DFT results

| compound | space group | lab value | method | bulk modulus B0 [GPa] |
|---|---|---|---|---|
| ferroelectric LiTaO3 | R3c | bulk modulus = 125.9 GPa (single crystal, 298 K, constant E, Reuss value from measured single-crystal elastic constants) | r2SCAN meta-GGA | 134 |
| Nb2BSe | P63/mmc | - | r2SCAN meta-GGA | 174 |
| W3O8 | Cmmm | - | r2SCAN meta-GGA | 240 |
| ScZrTe3 | R3m | - | r2SCAN meta-GGA | 23 |
| orthorhombic CuMn2P2N5 | No. 36 | - | r2SCAN+U | 175 |
| Be16BC7 | P4/mmm | - | r2SCAN meta-GGA | 198 |
| orthorhombic TiNiP | No. 62 | - | r2SCAN meta-GGA | 205 |
| triclinic Ga4O3(AsO4)2 | No. 1 | - | r2SCAN+D4 | 49 |
| ScW2B6 | R-3m | - | r2SCAN meta-GGA | 279 |
| orthorhombic Ti3Mn2Ni5Sb5 | No. 44 | - | r2SCAN meta-GGA | 126 |
| BeGeO3 | Aem2 | - | r2SCAN meta-GGA | 90 |
| orthorhombic W5Ir2B14 | No. 59 | - | r2SCAN meta-GGA | 311 |